Calculated properties

formula & case & theory & remark & ¹¹⁵In quadrupolar coupling constant C_Q [MHz] \\
\hline
amorphous InGaZnO$_4$ with a low mass density of 4.75 g cm⁻³ & In atom (bonded to 5 O; 3.90 Å from the defect) at an O vacancy holding two H (charge +2; as one H on metal and a hydroxyl; the missing O was bonded to 2 In, 1 Ga and 1 Zn; nearest metals Zn at 2.0 Å, Ga at 2.1 Å, In at 2.6 Å, In at 2.7 Å and Ga at 3.3 Å) & LAK on r2SCAN geometries & such values missed their lab check, which had only other elements; a learned potential made the glass; the sign means little, as η is near 1 & -174 \\